Simulation summary

crystal  system  theory  remark  energy change from the stoichiometric interface (relative to N2 at 0 K, uncorrected) [eV per N removed]
a shorted capacitor of wurtzite Al0.67Sc0.33N (0001) between Al(111) electrodes  8 cation planes thick, ordered alloy with zigzag chains of the rarer cation, fcc Al strained to fit the film, abrupt single-domain model, with 1/3 N removed for each outermost cation at its top interface, polarized away from the top interface  r2SCAN+rVV10  not checked against measurements; an electrode reconstructed in the reference capacitor; includes any change in the interface's reconstruction  3.59